Simulation summary

Task: estimate the r²SCAN result for K₄MgW₃O₁₂ (No. 2).
Answer: average electron effective mass 1.30 m_e

Task: estimate the r2SCAN+rVV10 result for C18H24Cl2N4O2 (P-1).
Answer: average electron effective mass 5.10 m_e

Task: estimate the r2SCAN+rVV10 result for C₂₂H₁₈F₄I₂N₂S₂ (No. 2).
Answer: average electron effective mass 3.60 m_e

Q: What does r2SCAN+U give for MgTi2O4 (Imma)?
A: The average electron effective mass is 6.10 m_e.

Q: What does r2SCAN+rVV10 give for Au₂Cl₃ (No. 43)?
A: The average electron effective mass is 5.80 m_e.

Task: estimate the r2SCAN+rVV10 result for In2GeS (I-42d).
Answer: average electron effective mass 0.05 m_e

Q: What does r²SCAN give for LiErSe₂ (No. 166)?
A: The average electron effective mass is 0.44 m_e.

Q: What does r2SCAN+U give for BaCoTe2O8 (C2/m)?
A: The average electron effective mass is 0.55 m_e.

Task: estimate the r2SCAN+rVV10 result for MgBr2 (P-3m1).
Answer: average electron effective mass 0.30 m_e

Task: estimate the r²SCAN result for AgAl(SeO4)2 (P-3).
Answer: average electron effective mass 0.48 m_e

Q: What does r2SCAN+rVV10 give for MgCdTeSe (No. 24)?
A: The average electron effective mass is 0.18 m_e.

Q: What does r2SCAN+rVV10 give for BaCeP₂ (No. 166)?
A: The average electron effective mass is 12.00 m_e.

Task: estimate the r²SCAN result for CsPuSbO6 (Imma).
Answer: average electron effective mass 1.70 m_e

Q: What does r2SCAN+U give for Fe₃Al₅O₁₂ (No. 12)?
A: The average electron effective mass is 27.00 m_e.

Task: estimate the r2SCAN+rVV10 result for C₄H₁₀CdN₆OS₂ (No. 13).
Answer: average electron effective mass 6.00 m_e

Q: What does r2SCAN+rVV10 give for C24H36N10Ni (P-1)?
A: The average electron effective mass is 7.40 m_e.

Q: What does r2SCAN+rVV10 give for RbKSnSe3 (P-1)?
A: The average electron effective mass is 0.47 m_e.

Task: estimate the r2SCAN+U result for CuCoV4O12 (P1).
Answer: average electron effective mass 19.00 m_e

Task: estimate the r²SCAN result for Tl₂Re₃S₆ (No. 15).
Answer: average electron effective mass 1.60 m_e

Q: What does r²SCAN give for Sr(BF₄)₂ (strontium tetrafluoroborate) (No. 12)?
A: The average electron effective mass is 0.76 m_e.

Task: estimate the r2SCAN+rVV10 result for KAgYCl₅ (No. 15).
Answer: average electron effective mass 0.73 m_e

Q: What does r2SCAN+U give for MgMnFeO₄ (No. 91)?
A: The average electron effective mass is 2.40 m_e.

Task: estimate the r2SCAN+rVV10 result for CsAgPuS₃ (No. 63).
Answer: average electron effective mass 7.60 m_e

Q: What does r²SCAN give for clinopyroxene calcium magnesium metasilicate?
A: The average electron effective mass is 0.46 m_e.